NiCaSi₂ [P6₃/mmc] was studied in DFT-r2SCAN, where its real part of the dielectric function at 633 nm equals 0.94 and its ε″(633 nm) equals 16. Dy3(SeO3)4F [P63mc] was studied in DFT-r2SCAN, where its mean Bader effective charge QB of Dy equals 2.32 e, its mean Bader effective charge QB of Se equals 2.09 e, its mean Bader effective charge QB of O equals -1.21 e and its mean Bader effective charge QB of F equals -0.82 e.